reaction Hf(CH3O)(MeCp)2(NH3)* → Hf(CH3OH)(MeCp)2(NH2)* on Hf/N-terminated HfN(100)
functional: rev-vdW-DF2
remark: this method missed its lab check; the path's real top is probably higher; only an estimate, as no saddle converged
activation energy from the adsorbed reactant: 1.05 eV

Al(CH3)2–H bond-breaking step AlH(CH3)2* → Al(CH3)2* + H* on Al-terminated RuAl(100) with 2.5 acac nm⁻² preadsorbed, 1.61 nm² cell, acac: acetylacetonate
functional: r2SCAN+rVV10//rev-vdW-DF2
remark: the same calculation in rev-vdW-DF2 missed its lab check on clean surfaces' barriers; the barrier may be too high, as the path starts above the reactants' lowest state; the layer rearranges into a higher form than its reference, and a lower one may exist
activation energy from the adsorbed reactant: 1.83 eV
transition-state energy relative to the separately adsorbed products: 1.54 eV
TS energy vs. gas-phase reactant: -0.13 eV

the reaction CH3OH* → CH2OH* + H* on Mo(110) precovered with 2.9 (CH3)3CN per nm², 1.75 nm² cell
functional: r2SCAN+rVV10//rev-vdW-DF2
remark: the same calculation in rev-vdW-DF2 missed its lab check on clean surfaces' barriers
activation energy from the adsorbed reactant: 0.86 eV
transition-state energy relative to the separately adsorbed products: 1.72 eV
TS energy vs. gas-phase reactant: 0.29 eV

AlClF2* → AlClF* + F* on the Al-terminated D0₂₃ ZrAl3(110) surface
functional: rev-vdW-DF2
remark: this method missed its lab check
activation energy from the adsorbed reactant: 0.51 eV
TS energy vs. gas-phase reactant: -1.82 eV

reaction chd* → cyclo[CH2CHCHCHCHCH]* + H* on Ru(0001) precovered with 1.9 (Cp) per nm², 1.59 nm² cell, chd: 1,3-cyclohexadiene
functional: r2SCAN+rVV10//rev-vdW-DF2
remark: the same calculation in rev-vdW-DF2 missed its lab check on clean surfaces' barriers
activation energy from the adsorbed reactant: 0.11 eV

reaction Cu(P(CH3)3)(Cp)* → Cu(cyclo[CCHCHCHCH])(P(CH3)3)* + H* on Al/Cu-terminated θ-CuAl2(101)
functional: RPBE//rev-vdW-DF2
remark: a bond is so stretched that an adsorbate may be little more than its pieces
activation energy from the adsorbed reactant: 1.18 eV

Ni(CH3NC(CH3)NCH2)* → Ni* + CH3NC(CH3)NCH2* on the Al-terminated Ni2Al3(10-11) surface
functional: rev-vdW-DF2
remark: this method missed its lab check; the saddle has no imaginary mode on a rigid slab
activation energy from the adsorbed reactant: 0.67 eV

dissociation of adsorbed CH3CH2CH2CH3 into adsorbed CH3CH2CH2CH2 and H on the Co/Si-terminated CoSi2(110) surface
functional: rev-vdW-DF2
remark: this method missed its lab check
activation energy from the adsorbed reactant: 1.00 eV
TS energy vs. gas-phase reactant: 0.55 eV

reaction Ti(cyclo[CCHCHCHCH])(N(CH3)2)3* → Ti(N(CH3)2)3* + cyclo[CCHCHCHCH]* on Si/Ti-terminated C54-TiSi2(131) (axes a < b < c)
functional: rev-vdW-DF2
remark: this method missed its lab check; an adsorbate's ring lies on the surface, and has nearly left its metal; the barrier may be too low, as DFT didn't follow the whole path
activation energy from the adsorbed reactant: 0.56 eV

bond scission of adsorbed SiHF that gives SiF* and H* on platinum (111)
functional: rev-vdW-DF2
remark: this method missed its lab check; the saddle is mainly another motion than the bond's breaking
activation energy from the adsorbed reactant: 0.06 eV

cod* -> cyclo[CCH2CH2CHCHCH2CH2CH]* + H* on iridium (100), cod: 1,5-cyclooctadiene
functional: r2SCAN+rVV10//rev-vdW-DF2
remark: the same calculation in rev-vdW-DF2 missed its lab check
activation energy from the adsorbed reactant: 0.51 eV
TS energy vs. gas-phase reactant: -2.78 eV

elementary step Si3H8* → SiH3SiH2* + SiH3* on the Si-terminated tetragonal MoSi2(112) slab bearing 1.8 C6H6 species per nm², 1.65 nm² cell
functional: optB88-vdW//rev-vdW-DF2
remark: the same calculation in rev-vdW-DF2 missed its lab check on clean surfaces' barriers; only an estimate, as no saddle converged
activation energy from the adsorbed reactant: 0.97 eV
TS energy vs. gas-phase reactant: 0.12 eV

the reaction cyclo[CH(SiI3)CHCHCHCH]* → (Cp)* + SiI3* on Si-terminated ZrSi2(021) (axes c < a < b)
functional: rev-vdW-DF2
remark: this method missed its lab check
activation energy from the adsorbed reactant: 0.99 eV
TS energy vs. gas-phase reactant: -0.71 eV

elementary step Al(CH3)3* + * → Al(CH3)2* + CH3* on Al-terminated NiAl(100)
functional: r2SCAN+rVV10//rev-vdW-DF2
remark: the same calculation in rev-vdW-DF2 missed its lab check; it probably has a faster way to split; an earlier saddle may be higher
activation energy from the adsorbed reactant: 0.13 eV
TS energy vs. gas-phase reactant: -1.61 eV

the reaction CCHCHCHCCHCHC* → CHCHCHC* + CCHCHC* on Rh(111) precovered with 6.0 O per nm², 1.01 nm² cell
functional: optB88-vdW//rev-vdW-DF2
remark: the same calculation in rev-vdW-DF2 missed its lab check on clean surfaces' barriers; the layer rearranges into a higher form than its reference, and a lower one may exist
activation energy from the adsorbed reactant: 1.16 eV

bond scission SiH4* → SiH3* + H* on Ru/Si-terminated CsCl-structure RuSi(110) bearing 2.1 coadsorbed trimethylenemethane per nm², 0.97 nm² cell, tmm: trimethylenemethane
functional: optB88-vdW//rev-vdW-DF2
remark: the same calculation in rev-vdW-DF2 missed its lab check on clean surfaces' barriers; it may split as it lands
activation energy from the adsorbed reactant: 0.28 eV